Formula	Theory	Computed E_g [eV]
Hg-1212 (Ba2CaCu2HgO6)	r²SCAN	0.3